Calculated properties

Task: estimate the revPBE+D3(BJ) result for Ba2PCl (space group R-3m) (uniaxial strain ε = +0.8% along [11-20]).
Answer: energy difference ΔE with respect to the unstrained lattice 0.298 meV per atom and longitudinal stress in uniaxial tension (+) or compression (−) 0.337 GPa

Q: What does MEAM (force field) give for AlN ((10-10) in-plane biaxial strain of +0.5%)?
A: The energy difference ΔE with respect to the unstrained lattice is 0.486 meV per atom and the half-trace of the in-plane stress tensor (compression negative) is 1.497 GPa.

Q: What does PET-OMat-S (machine-learned potential) give for InGaAlP3 (space group P3m1) (-2% biaxial strain in the (0001) plane)?
A: The energy difference ΔE with respect to the unstrained lattice is 9.031 meV per atom and the half-trace of the in-plane stress tensor (compression negative) is -3.294 GPa.

Task: estimate the PET-OMat-S (machine-learned potential) result for HfVN2F2 (space group Pm) (+2.25% shear, axes [100] and [010]).
Answer: energy difference ΔE with respect to the unstrained lattice 1.197 meV per atom and σ_shear 0.928 GPa